Computed values

[DFT-r2SCAN] cubic Hf6Ru7Ga16 [No. 225]: B = 156 GPa